formula; symmetry; theory; remark; mixing enthalpy with respect to Cm NaZr3O6 and Cm NaHf3O6 [meV per atom]
NaHfZr2O6; Cm; vdW-DF; doubtful: it includes the strain energy of another functional's geometry; -10.85
NaHf2ZrO6; Cm; r²SCAN; doubtful: the cell and its end members may not have kept one structure; -13.12